| Formula | System | Method | Remark | Mean reaction energy per molecule [eV] | re-adsorption reaction energy of the least strongly bound molecule [eV] |
|---|---|---|---|---|---|
| amorphous Al2O3 with 7.2 OH per nm² | full inhibitor layer of 1,2-ethanedithiol (bound by ethanedithiol + OH* → C2H5S2* + H2O), 1.11 nm² cell, 2.7 molecules per nm² | rev-vdW-DF2//r²SCAN+rVV10 | r2SCAN+rVV10 missed its lab check on layers' densities and losses; one patch of a glass that a learned potential made; the full layer is unfavourable at 200 °C and 100 Pa; the slab has a lower form | -0.12 | 0.12 |